DFT results

- cubic yttrium oxide, defect pair of an aluminum atom occupying an yttrium lattice site and a hydrogen interstitial, charge +2, spin 1/2, on the Y site with 6 O at a mean 2.28 Å, about C1 symmetry, nucleus: Al with 4 O at 1.80 to 1.82 Å, part of the defect, 3.09 Å from the atom with the most spin: HSE06 (remark: the sign means little, as η is near 1) quadrupole coupling constant CQ(²⁷Al) 5.91 MHz, electric field gradient asymmetry parameter 0.93
- (100)-(2×1) Si₀.₅Ge₀.₅ with one H on each dimer atom, etch step Cl2(g) → Cl (on a further Ge) + Cl (on a further Si), with the surface's Si-Ge parted (the first reaction of Cl2 near the Si-Ge dimer bond of (*Ge)2(*GeH)SiH), near the site: one Ge atom starts bonded to H at 1.54, Si at 2.40, Si at 2.41, Si at 2.44 Å, 1.22 nm² cell: rev-vdW-DF2//r²SCAN+rVV10 (remark: not checked against measurements; one random arrangement of the alloy) adsorption energy before reaction (negative if bound) -0.26 eV, ΔE from the separated reactants to the product -3.03 eV
- pristine Ir(111), ordered monolayer of the thiol C7H8S (R-SH → RS* + ½ H2, R = benzyl), surface density 4.49 molecules per nm², 2 in each cell: rev-vdW-DF2 (remark: this kind of calculation missed its lab check; such tilts were far too large) average tail tilt angle from the surface normal 23.5 degrees
- hydroxylated α-Al₂O₃(0001) slab carrying 15.3 bridging OH groups per square nanometre, reaction O-SiH2(NHtBu)* + H2O → O-SiH2(OH)* + tBuNH2 (co-reactant's ligand exchange; following O-H* + SiH2(NHtBu)2 → O-SiH2(NHtBu)* + tBuNH2; the grafted Si is bonded to one O of the surface), in-plane supercell area of 1.37 nm²: RPBE//r²SCAN+rVV10 (remark: not checked against measurements) reactant adsorption energy (negative if bound) -0.26 eV, overall reaction energy ΔE (isolated reactants → isolated products) -0.66 eV, net energy change from isolated reactants to isolated products at the most favorable site examined -0.79 eV, net energy change for adsorption plus surface reaction, starting from separated reactants and excluding product desorption -0.54 eV, desorption energy of the gaseous byproduct -0.12 eV
- MgZn3Se4 (space group P-43m), W on Mg's site, an ordered alloy: DD-RSH-CAM most positive stable charge state 2 e, minimum stable charge state 0.00 e
- amorphous Si₃N₄ surface bearing 4.3 F nm⁻² and 4.3 NH nm⁻², O atom (bonded to H and C, and to Si of the surface; donating an H bond to N) of intact adsorbed EtOH, surface coverage 0.86 nm⁻²: HSE06 ΔSCF on r²SCAN+rVV10 geometries (remark: its lab check passed, but had no case like this; one small patch, and a learned potential made the glass; the surface is metastable, as it has a lower form) O 1s binding energy (referenced to the vacuum level of the adsorbate-free surface, calibrated to one measured line) 538.72 eV
- Pca2₁ ZrO₂ with 12.5% Ti on the cation sites, biaxially strained (-2%) (001) film, single Zr₂₈Ti₄O₆₄ SQS, coherent polarization reversal through the tetragonal structure: r²SCAN+rVV10 average anion displacement relative to the cations 0.615 angstrom, effective charge per anion over the polarization reversal path -2.05 e
- titanium monosilicide (TiSi) (space group Pnma, #62), vanadium atom occupying a silicon lattice site: RPBE on r²SCAN geometries V site moment, m(V) 0 μB
- β-Ga2O3 (space group C2/m), Be on Ga's site next to Zn on Ga's site, in its lowest form at each charge: r²SCAN (remark: the pair may not be bound; not checked against measurements) lowest eigenvalue of the elastic dipole tensor in charge state -2, with the Fermi level at the VBM (positive for lattice expansion) -4.0 eV, elastic dipole P_mid (intermediate eigenvalue, positive for outward expansion of the crystal), charge -2, EF = VBM -3.6 eV, elastic dipole tensor, max. principal value (q = -2, EF at VBM, > 0 for expansion) -1.2 eV
- reaction MoBr* + H* → Mo* + HBr* on Si-terminated hexagonal MoSi2(10-11): harmonic transition-state theory on rev-vdW-DF2 (remark: this method missed its lab check on barriers; the saddle is mainly another motion than the bond's breaking) log10 of the forward rate constant in site⁻¹ s⁻¹ at 200 °C and unit coverages -11.8, log10 of the forward rate constant in site⁻¹ s⁻¹ at 300 °C and unit coverages -7.2, log10 of the forward rate constant in site⁻¹ s⁻¹ at 400 °C and unit coverages -4.0, common logarithm of the rate constant of the back reaction in s⁻¹ per site, at 300 °C and unit coverages 11.6
- t-ZrO₂:Nd (P42/nmc) with 6.25% Nd on the cation sublattice and 1.56% charge-compensating V_O on the O sublattice, Zr₃₀Nd₂O₆₃ SQS supercell, one configuration, matched to the polar phase's (111) plane at +2% biaxial strain, own lowest-energy orientation: r²SCAN+rVV10 (remark: the tetragonal cell is distorted, and is tetragonal only on average) ECN of Nd 7.7, mean bond distance of Nd to its bonded neighbours 2.407 angstrom, ECN of Zr 6.4, mean bond distance of Zr to its bonded neighbours 2.146 angstrom, ECN of O 3.3, mean bond distance of O to its bonded neighbours 2.156 angstrom
- a single Fe adatom on bare α-quartz SiO2(0001), closed by siloxane bridges: transition-state theory on rev-vdW-DF2 (remark: the same calculation in r2SCAN+rVV10 missed its lab check on barriers; the prefactor is assumed, and may be tenfold off; only a scale, as the barrier is under 3 kT) rate constant k_hop(25 °C) per path, second easiest direction 3.5e+11 s⁻¹, rate constant k_hop(100 °C) per path, second easiest direction 7.8e+11 s⁻¹, rate constant k_hop(250 °C) per path, second easiest direction 2.1e+12 s⁻¹, rate constant k_hop(400 °C) per path, second easiest direction 3.9e+12 s⁻¹
- aluminum (Al) (space group Fm3̄m, #225), randomly distributed substitutional Zn on Al sites, defect-to-lattice-site ratio 5.8:100, frozen ions, orientationally averaged: PBEsol + Kubo-Greenwood (remark: the extrapolation to zero broadening is over 20% unsure) electrical resistivity in the T → 0 limit 1.2 μΩ cm, ρ_res/c (c = defect concentration) 0.21 μΩ cm per % of sites
- m-zirconia, defect pair of a germanium atom occupying a zirconium lattice site and an yttrium atom occupying a zirconium lattice site, charge -1, atom: O with 1 Ge at 1.85 Å, 1 Zr at 2.15 Å and 1 Y at 2.29 Å, 1.8 Å from the defect: PBEsol ΔSCF on r²SCAN geometries (remark: such values missed their lab check) ΔEB(O 1s) relative to the same site in the perfect lattice -0.17 eV, O 1s core-level binding energy shift relative to the average over O sites in the perfect crystal -0.39 eV
- hexagonal lanthanum oxide (space group P3̄m1, #164), defect pair of a fluorine atom occupying an oxygen lattice site and a hafnium atom occupying a lanthanum lattice site, charge -1, spin 1/2, on the O site with 6 La at a mean 2.73 Å, about C1 symmetry, nucleus: La with 7 O at 2.30 to 2.90 Å, 3.7 Å from the atom with the most spin: HSE06 (remark: the cell is far too small for this state; the isotropic part lacks core polarization) ¹³⁹La Fermi contact hyperfine coupling 16.3 MHz, anisotropic HF constant b of ¹³⁹La (defined by A∥ = a + 2b) 6.64 MHz
- AlN (wurtzite), Hf content 6.25% of cation sites, compensating cation vacancies 2.08% of cation sites, (0001)-oriented film at +2% epitaxial strain, biaxial, one Al₄₄Hf₃N₄₈ special quasirandom structure, uniform switching through the hexagonal layered (h-BN-type) phase: r²SCAN+rVV10 (remark: this method missed its lab check; real films switch at far lower fields) forward intrinsic coercive field (maximum-slope estimate from the switching path) 21.4 MV/cm, backward intrinsic coercive field (maximum-slope estimate from the switching path) 21.6 MV/cm
- Ta₂AlC (space group P6₃/mmc, #194), rhenium atom occupying an aluminum lattice site: optB86b-vdW on r²SCAN geometries (remark: not checked against measurements) solution energy of Re relative to bulk Re and bulk Al 1.27 eV
- baddeleyite-type hafnium oxide, defect pair of a silicon atom occupying a hafnium lattice site and a titanium atom occupying a hafnium lattice site, most stable geometry for each charge state: r²SCAN (remark: not checked against measurements) relaxation volume in charge state 0 -3.3 Å³, rate of change of formation energy with (001) in-plane biaxial tensile strain at charge 0 177 meV/%, strain derivative of the defect formation energy under uniaxial tension along [100], charge state 0 -8 meV/%
- Si-O bond cleavage of cluster Si(GeH₃)₃-OH (modelling SiGe) by aqueous OH⁻, 3 added explicit waters, c(etchant) = 1 mol/L, along the associative path: ωB97M-V/SMD//B3LYP-D4 (remark: this method missed its lab check) Gibbs free energy of the reactant complex relative to the separated reactants at 25 °C -15.6 kJ/mol, first transition-state free energy with respect to infinitely separated reactants (silicon–oxygen bond formation and hydrogen transfer, 25 °C) 34.6 kJ/mol, ΔG(INT) vs. separated reactants (adduct, 25 °C) 4.7 kJ/mol, Gibbs free energy ΔG at 25 °C of the second transition state, in which the Si–O bond breaks and H is transferred, referenced to infinitely separated reactants 38.4 kJ/mol, ΔGPC relative to isolated reactants (T = 25 °C) -15.5 kJ/mol
- HfZrO4 (space group Pc), Ta on Hf's site next to Y on Hf's site, an ordered alloy, in its lowest form at each charge: HSE06 (remark: not checked against measurements) ΔEf (q = 0) at a hydrostatic volume change ΔV/V0 = -1.5% 66 meV, ΔEf (q = 0) at a hydrostatic volume change ΔV/V0 = +1.5% -69 meV, E_form(ε_biax = -2%) − E_form(ε_biax = 0), (001) plane, q = 0 110 meV, E_form(ε_biax = +2%) − E_form(ε_biax = 0), (001) plane, q = 0 -139 meV, formation energy change ΔE_form of the defect in charge state 0 (uniaxial stress ∥ [100], -1% strain) 19 meV, formation energy change ΔE_form of the defect in charge state 0 (uniaxial stress ∥ [100], +1% strain) -22 meV
- amorphous InZnO_x (In/Zn = 1/1), O atom (bonded to 4 In; 3.60 Å from the defect) at interstitial H (charge -1; as a hydroxyl; nearest metals In at 2.6 Å, In at 2.7 Å, In at 3.2 Å, In at 3.2 Å and In at 3.4 Å): r²SCAN (remark: such values missed their lab check; a learned potential made the glass; it may ionize in a larger cell; metals trap two of the electrons, and in HSE06 such forms are almost never as stable as charge +1) NQCC C_Q for ¹⁷O 3.45 MHz, quadrupolar asymmetry parameter ηQ 0.86
- reaction Ru(C6H6)(tmm)* → Ru(tmm)* + C6H6* on Ru(0001) precovered with 3.1 tmm per nm², 1.59 nm² cell, tmm: trimethylenemethane: r²SCAN+rVV10//rev-vdW-DF2 (remark: the same calculation in rev-vdW-DF2 missed its lab check on clean surfaces' barriers; no saddle, and the path may rise further) activation energy along the proposed path, from the adsorbed reactant 4.52 eV, top of the proposed energy profile, with the gas-phase reactant as the zero of energy 3.88 eV
- luzonite Ga3AlAs4 (space group P-43m), interstitial Ti, an ordered alloy: r²SCAN with HSE06 band edges (remark: a lower state may be missing) no-phonon line energy for electron trapping by the defect in charge state +2 1.18 eV, E_rel (e⁻ capture at q = +2) 0.10 eV, emission linewidth at 300 K for electron capture by the +2 charge state 0.17 eV
- aluminum nitride (AlN), defect pair of interstitial nitrogen and interstitial nitrogen, charge +1, spin 1/2, about C1 symmetry, nucleus: N with 2 N at 1.34 to 1.40 Å and 2 Al at 1.81 to 2.28 Å, part of the defect and with the most spin: HSE06 a_iso(¹⁴N) 22.1 MHz, ¹⁴N dipolar HFCC A_dip (A∥ = A_iso + 2A_dip) 26.2 MHz, quadrupolar coupling constant CQ for nitrogen-14 4.18 MHz, electric field gradient asymmetry parameter 0.43, spin density integrated over the atom's Voronoi cell 0.429 electrons, PAW-sphere s spin population of the atom 0.013 electrons
- hydrogen-covered 2×1 silicon (001) surface, gain peak (mostly the Si-H stretch of SiH bonded to two Si and Sn) in the infrared difference spectrum (after less before, reacting groups only, field normal to the surface, 20 cm-1 line width) of the step H* + H* → H2(g) (at neighbouring atoms of two dimers in one row (Si-H and Sn-H)), in-plane cell area of 2.4 nm²: r²SCAN+rVV10 (remark: not checked against measurements; the product may have lower forms) increase in infrared intensity per cell (equivalent single line of the same height) 15 km/mol
- amorphous 5:1:6 indium-gallium-zinc oxide, O atom (bonded to 1 In and 3 Zn; 2.69 Å from the defect) at interstitial H (charge -1; as H on metal; nearest metals In at 1.9 Å, In at 2.1 Å, Zn at 2.7 Å, Zn at 2.9 Å and In at 3.1 Å): LAK on r²SCAN geometries (remark: such values missed their lab check; a learned potential made the glass; usually not the lowest form at this charge) NQCC C_Q for ¹⁷O 1.66 MHz
- pristine Ti(0001), C atom (in C4MoO4; bonded to O and Mo, and to 3 Ti of the surface; one of 3 alike) of reacted Mo(CO)6 (split into C4MoO4 (on Ti), C (on Ti), O (on Ti) and CO (on Ti)), surface coverage 0.84 nm⁻²: RPBE ΔSCF on r²SCAN+rVV10 geometries (remark: not checked against measurements; other products may be lower) C 1s core-level shift (work function of the adsorbate-free surface added) with respect to C bound to O and Mo in gaseous molybdenum hexacarbonyl -4.71 eV
- non-crystalline Si₂N₂O with functional groups at areal densities of 1.7 nm⁻² (NH₂), 3.4 nm⁻² (OH) and 3.4 nm⁻² (NH), etch step (*NH)(*O)Si(OH)2 + H2O(g) → (*O)Si(OH)3 + *NH2 (H2O breaking the Si-N back bond; once the site has reacted with 1 H2O), initial d(Si-O) = 1.62, 1.63, 1.66 Å and d(Si-N) = 1.71 Å at the reacting Si, 1.71 Å bond broken, cell area 1.18 nm²: HSE06-D3(BJ)//r²SCAN+rVV10 (remark: its edge-sharing tetrahedra may be unusually reactive; one patch of a glass that a learned potential made; one site of one small amorphous model; the surface is metastable, as it has a lower form) calculated thin-slab band gap including surface states with the products adsorbed 5.17 eV
- amorphous 2:3:1 indium-gallium-zinc oxide, O atom (neighbours Ga at 1.84 Å (which has 4 O), Ga at 2.05 Å (5 O), Zn at 2.14 Å (5 O), Zn at 2.34 Å (4 O)), melt-quench model no. 3, without defects, 1 eV smearing, energy calibration from the experimental ZnO peak position: r²SCAN with half a core hole (remark: such values missed their lab check; a learned potential made the glass) X-ray absorption onset E_onset at the O K edge (0.25 Mb criterion) 532.23 eV, O K-edge XAS intensity-weighted average energy (IWAE, 528–548 eV) 538.66 eV, energy position of peak 1 of 2 in the O K-edge X-ray absorption near-edge structure 535.1 eV, E_peak (O K-edge XAS, 2nd of 2 peaks) 541.2 eV
- niobium disilicide (NbSi₂) (space group P6₂22, #180), iridium atom occupying a niobium lattice site, Δμi ≤ 0 and vacancy E_f ≥ 0 as the only bounds on the rich limits, no limits from other compounds: RPBE on r²SCAN geometries (remark: not checked against measurements) Ir impurity formation energy in the Nb-rich limit, referenced to bulk Ir 1.18 eV, Ir impurity formation energy in the Si-rich limit, referenced to bulk Ir -0.40 eV
- platinum dialuminide (PtAl₂) (space group Fm3̄m, #225), vacancy-assisted iridium migration, occupying the Al lattice site, associated with a missing Al atom: r²SCAN Q_Bader(Ir), lowest-energy state -1.90 e, local magnetic moment on Ir in the most stable configuration 0 μB, relaxation volume in the lowest-energy state -10.1 Å³, minimum Ir-Al distance in the ground state 2.57 angstrom, minimum Ir-Pt distance in the ground state 2.89 angstrom
- Ti₂AlN (space group P6₃/mmc, #194), interstitial vanadium diffusion: PBEsol on r²SCAN geometries (remark: not checked against measurements) migration barrier within the (001) plane 0.41 eV, upper bound on the migration barrier for three-dimensional diffusion 5.31 eV, dissolution energy of V at the rate-limiting saddle point (reference: bulk vanadium) 3.72 eV